[r2SCAN] MoRuIrO6 (P3m1), (11-20) surface, 6.9 Å film (remark: doubtful): work function = 4.92 eV